formula & system & method & q$_{Hirshfeld}$(Hf) in the product [e] & Hirshfeld charge of the reaction-site Si atom in the product [e] \\
\hline
the gas-phase reaction Hf(MeCp)2(CH3)2 + SiH3OSiOSiH3 → Hf(Si(CH3)(OSiH3)2)(MeCp)2(CH3) & second reactant: a molecular model of a twofold Si, which is a silylene; surface modeled: silica & ωB97X-D3(BJ) & 0.43 & 0.31 \\